Calculated properties

r2SCAN meta-GGA run on ZrAsO4 (space group Cm) finished: electron effective mass m* = 1.20 m_e
r²SCAN+U run on K6Fe2O5 (space group Cm) finished: electron effective mass m* = 0.72 m_e